HSE06 (partly with r2SCAN force constants) + T-matrix and Boltzmann transport gives substitutional vanadium on the gallium site in beta-gallium(III) oxide (octahedral Ga site, charge +2, no free-carrier scattering, 1e20 defects/cm³) (remark: the same calculation in r2SCAN missed its lab check on dopants that give free carriers; the change in the bonds probably reaches beyond the atoms calculated; the longest shear waves are probably too slow) a mean phonon-defect scattering rate from the mass change alone (1 THz) of 0.0056 ns⁻¹.

HSE06 (partly with r2SCAN force constants) + T-matrix and Boltzmann transport predicts that a substitutional sodium impurity in germanium (charge -3, Na relaxed off the site, like an interstitial beside a vacancy, no free-carrier scattering, 1e20 defects/cm³) (remark: the same calculation in r2SCAN missed its lab check on dopants that give free carriers; from a small supercell, whose images affect the defect strongly; rough, as an atom is too loosely held to be harmonic) has a mean phonon-defect scattering rate from the mass change alone (0.5 THz) of 0.0048 ns⁻¹, a mean phonon-defect scattering rate from the mass change alone (1 THz) of 0.079 ns⁻¹, a mean phonon-defect scattering rate from the mass change alone (1.5 THz) of 0.46 ns⁻¹, a mean phonon-defect scattering rate from the mass change alone (2 THz) of 2.8 ns⁻¹, a mean phonon-defect scattering rate from the mass change alone (3 THz) of 19 ns⁻¹ and a mean phonon-defect scattering rate from the mass change alone (4 THz) of 29 ns⁻¹.

HSE06 (partly with r2SCAN force constants) + T-matrix and Boltzmann transport gives substitutional iridium on the silicon site in zinc-blende Ge$_{0.5}$Si$_{0.5}$ (ordered model, charge +1, no free-carrier scattering, 1e20 defects/cm³) (remark: the same calculation in r2SCAN missed its lab check on dopants that give free carriers; from a small supercell, whose images affect the defect strongly; the real, disordered material conducts heat much less well) a mean phonon-defect scattering rate from the mass change alone (0.5 THz) of 0.052 ns⁻¹, a mean phonon-defect scattering rate from the mass change alone (1 THz) of 1.1 ns⁻¹, a mean phonon-defect scattering rate from the mass change alone (1.5 THz) of 12 ns⁻¹, a mean phonon-defect scattering rate from the mass change alone (2 THz) of 170 ns⁻¹, a mean phonon-defect scattering rate from the mass change alone (3 THz) of 56 ns⁻¹ and a mean phonon-defect scattering rate from the mass change alone (4 THz) of 38 ns⁻¹.

HSE06 (partly with r2SCAN force constants) + T-matrix and Boltzmann transport predicts that Co on Zn's site in wurtzite ZnO (P63mc) (charge +1, 4 unpaired electrons, no free-carrier scattering, 1e20 defects/cm³) (remark: the same calculation in r2SCAN missed its lab check on dopants that give free carriers; leaves out scattering by the defect's spin or reorientation; the change in the bonds probably reaches beyond the atoms calculated; the longest shear waves are probably too slow) has a mean phonon-defect scattering rate from the mass change alone (0.5 THz) of 0.00011 ns⁻¹ and a mean phonon-defect scattering rate from the mass change alone (1 THz) of 0.0016 ns⁻¹.

HSE06 (partly with r2SCAN force constants) + T-matrix and Boltzmann transport gives substitutional zirconium on the indium site in indium nitride (charge +1, no free-carrier scattering, 1e20 defects/cm³) (remark: the same calculation in r2SCAN missed its lab check on dopants that give free carriers) a mean phonon-defect scattering rate from the mass change alone (0.5 THz) of 0.00075 ns⁻¹, a mean phonon-defect scattering rate from the mass change alone (1 THz) of 0.012 ns⁻¹, a mean phonon-defect scattering rate from the mass change alone (1.5 THz) of 0.065 ns⁻¹, a mean phonon-defect scattering rate from the mass change alone (2 THz) of 0.23 ns⁻¹, a mean phonon-defect scattering rate from the mass change alone (3 THz) of 3.0 ns⁻¹ and a mean phonon-defect scattering rate from the mass change alone (4 THz) of 5.9 ns⁻¹.

HSE06 (partly with r2SCAN force constants) + T-matrix and Boltzmann transport gives substitutional aluminum on the zinc site in zinc selenide (charge +1, no free-carrier scattering, 1e20 defects/cm³) (remark: the same calculation in r2SCAN missed its lab check on dopants that give free carriers) a mean phonon-defect scattering rate from the mass change alone (0.5 THz) of 0.0063 ns⁻¹, a mean phonon-defect scattering rate from the mass change alone (1 THz) of 0.13 ns⁻¹, a mean phonon-defect scattering rate from the mass change alone (1.5 THz) of 0.96 ns⁻¹, a mean phonon-defect scattering rate from the mass change alone (2 THz) of 6.2 ns⁻¹ and a mean phonon-defect scattering rate from the mass change alone (3 THz) of 39 ns⁻¹.